First-principles data

Compound  Space group  Case  Functional  Result
BaCaHfO6Zr  Pmmm  using the BaPbHfZrO6 cell parameters  GGA-PBEsol  electron band mass 0.49 m_e
PbSeTeZn  R3m  -  GGA-PBE  electron band mass 0.22 m_e
titanium orthosilicate  P2  uniaxially strained by +1.5% along [001]  SevenNet-l3i5 (machine-learned potential)  volume per atom 17 Å³ per atom
KLi6O6V  R-3m  -  PBE+U  highest spin magnetic moment among all atomic sites 0.000 Bohr magnetons